Simulation summary

compound; system; method; remark; harmonic frequency 1 of 6 (lowest to highest) [cm^-1]; harmonic frequency 2 of 6 (lowest to highest) [cm^-1]; harmonic frequency 3 of 6 (lowest to highest) [cm^-1]; harmonic frequency 4 of 6 (lowest to highest) [cm^-1]; harmonic frequency 5 of 6 (lowest to highest) [cm^-1]; harmonic frequency 6 of 6 (lowest to highest) [cm^-1]
gaseous FeCl3⁺; quintet, cation of: iron trichloride; ωB97X-D3(BJ); a ground state's spin is unsure; 21; 71; 129; 297; 364; 548